DFT results

Cd₂SeTe (space group Cm) / GGA-PBEsol / calculated E_g^dir 0.414 eV
AsSe₃Tl(100) slab (space group P2₁), 19.1 Å thin film / BEEF-vdW / calculated E_g^dir 0.997 eV
Br₆Cd₂Sn (space group C2/m) / optB86b-vdW / calculated E_g^dir 2.656 eV
N₂OZr₂ (space group C2/m) / HSE12s / calculated E_g^dir 3.240 eV
HgSSeZn(110) slab (space group P222₁), 12.2 Å thin film / HSE / calculated E_g^dir 1.903 eV
Bi₂CaF₈(101) slab (space group I4/mmm), 10.0 Å thin film / r2SCAN+SOC / calculated E_g^dir 4.553 eV
Cu2CdGeS3Te (space group Cm) / HISS+SOC / calculated E_g^dir 1.671 eV
N₂STi₂(010) slab (space group Cmc2₁), 11.8 Å thin film / r²SCAN / calculated E_g^dir 1.941 eV